Calculated properties

compound, functional, remark, dissociation energy at 0 K [eV]
gas-phase dissociation SiCpMe2 → SiCpMe + CH3, B2GP-PLYP-D3(BJ)//ωB97X-D3(BJ), not checked against measurements, 2.10
gas-phase bond fission of IrOBr3 yielding IrOBr2 + Br, ωB97M-V//ωB97X-D3(BJ), not checked against measurements, 1.58
gas-phase bond fission of GeH2(NH3) yielding GeH(NH3) + H, r2SCAN-D4//ωB97X-D3(BJ), not checked against measurements, 2.93
gas-phase dissociation GaMe2(NMe2) → GaMe(NMe2) + CH3, CCSD(T)//ωB97X-D3(BJ), not checked against measurements, 3.31
gas-phase dissociation Ru(OMe) → Ru + OCH3, B2GP-PLYP-D3(BJ)//ωB97X-D3(BJ), not checked against measurements; an atom's spin-orbit lowering may be too small, 2.78
gas-phase dissociation SiPhCl3 → SiPhCl2 + Cl, B2GP-PLYP-D3(BJ)//ωB97X-D3(BJ), not checked against measurements, 4.68
the gas-phase dissociation WHF2 → WF2 + H, CCSD(T)//ωB97X-D3(BJ), not checked against measurements; a ground state's spin is unsure, 2.51
gas-phase dissociation ZnMe(OMe) → Zn(OMe) + CH3, ωB97M-V//ωB97X-D3(BJ), not checked against measurements, 3.26
the gas-phase dissociation InCl3(PMe3) → InCl2(PMe3) + Cl, ωB97M-V//ωB97X-D3(BJ), not checked against measurements, 4.06
gas-phase dissociation ZrCl4(OMe2) → ZrCl3(OMe2) + Cl, B2GP-PLYP-D3(BJ)//ωB97X-D3(BJ), not checked against measurements, 4.78
the gas-phase dissociation AlH(SiMe3) → Al(SiMe3) + H, ωB97M-V//ωB97X-D3(BJ), not checked against measurements, 2.22
gas-phase bond fission of NiClBr yielding NiBr + Cl, B2GP-PLYP-D3(BJ)//ωB97X-D3(BJ), not checked against measurements, 3.18
Ag–S bond in gas-phase AgS, PBE0-D3(BJ)//ωB97X-D3(BJ), not checked against measurements, 2.30
the gas-phase dissociation SiMe2Br → SiMe2 + Br, r2SCAN-D4//ωB97X-D3(BJ), not checked against measurements, 3.45
gas-phase dissociation SnMe3 → SnMe2 + CH3, B2GP-PLYP-D3(BJ)//ωB97X-D3(BJ), not checked against measurements, 1.58
the gas-phase dissociation ZnEt2(SMe2) → ZnEt2 + Me2S, PBE0-D3(BJ)//ωB97X-D3(BJ), not checked against measurements, 0.31
the gas-phase dissociation Si(NH2)(OMe)3 → Si(NH2)(OMe)2 + OCH3, B2GP-PLYP-D3(BJ)//ωB97X-D3(BJ), not checked against measurements, 5.27
the gas-phase dissociation RuOBr3 → RuOBr2 + Br, ωB97M-V//ωB97X-D3(BJ), not checked against measurements; a ground state's spin is unsure, 1.66
gas-phase dissociation TiF3(NMe2) → TiF2(NMe2) + F, B2GP-PLYP-D3(BJ)//ωB97X-D3(BJ), not checked against measurements, 5.90
the gas-phase dissociation IrClBr2 → IrClBr + Br, CCSD(T)//ωB97X-D3(BJ), not checked against measurements, 1.99
WO2(OH) + OH dissociation channel of the isolated WO2(OH)2 molecule, ωB97M-V//ωB97X-D3(BJ), not checked against measurements, 5.08
gas-phase dissociation SnMeBr2 → SnMeBr + Br, CCSD(T)//ωB97X-D3(BJ), not checked against measurements, 1.93
gas-phase dissociation ZnEt(NEt2) → ZnEt + NEt2, ωB97M-V//ωB97X-D3(BJ), not checked against measurements, 3.01
gas-phase dissociation Ga(OMe) → Ga + OCH3, CCSD(T)//ωB97X-D3(BJ), not checked against measurements, 4.15